| compound | symmetry | case | functional | remark | result |
|---|---|---|---|---|---|
| Pd2 Ti1 | I4/mmm | uniaxial ε_[100] = +3%, ε⊥ = 0 | DFT (LDA) | - | lowest zone-centre optic mode frequency (negative when imaginary) 133.0 cm-1 |
| MoN2 (molybdenum dinitride) | P-6m2 | - | PET-MAD-S 1.6 (machine-learned potential) | - | κl,avg (300 K) 195.5 W/mK; in-plane (⊥ c) lattice thermal conductivity at room temperature 191.1 W/mK; c-axis phonon thermal conductivity κph at room temperature 204.3 W/mK; κl,avg (300 K, no isotope scattering) 265.3 W/mK |
| Ba2 Ge1 Sn1 Zn2 | P-6m2 | - | DFT-PBEsol | - | ΔHf -0.51 eV/atom |
| Al7 As1 N2 P4 | R3m | - | SOGGA | doubtful: it includes the strain energy of another functional's geometry | ΔHf -0.45 eV/atom |